Sn2SiGeO8 (P1, No. 1), ε_biax = +1.6% in the (010) plane / PBE0 / theoretical minimum vertical band gap: 4.967 eV
TiNb2TaC4 (P2/m, No. 10) / r²SCAN / unit-cell parameter a: 5.435 Å / b lattice parameter: 3.139 Å / c lattice constant: 5.447 Å / density: 8.768 g/cm^3 / nearest-neighbor distance averaged over all atoms: 2.210 Å / β (conventional cell): 109.5 deg
Te4Se5 (P1, No. 1), ε_biax = +1.5% in the (100) plane / GGA-PBEsol / unit-cell parameter a: 6.837 Å / b lattice parameter: 6.985 Å / c lattice constant: 6.987 Å / density: 5.964 g/cm^3 / nearest-neighbor distance averaged over all atoms: 2.606 Å / d_min(Te–first shell): 2.652 Å
delta-Pd2Al3 (P-3m1) / r²SCAN / V/N: 16 A^3/atom
ScRuGe (P-62m, No. 189) / PET-OMat-S (machine-learned potential) / V/N: 16 A^3/atom
coloradoite (HgTe) / HSE / theoretical E_gap: 0.0 eV [experiment: band gap 0.0 eV (zincblende, 298 K, zero-gap, direct)]
hexagonal Ag2O, ε_biax = +3% in the (0001) plane / LDA (VWN) / mean density of states in a window of roughly ±0.2 eV centred on EF: 0.574 states/eV per atom / average band velocity magnitude at EF: 4.030 10⁵ m/s
SnSi5 (Imm2, No. 44) / GW (G0W0 from PBE) / theoretical minimum vertical band gap: 1.075 eV